DFT results

Task: estimate the r2SCAN+U result for Li7Ti5O12 (P1).
Answer: nearest neighbours (Ti–O) 1.95 Å and nearest neighbours (Li–O) 2.06 Å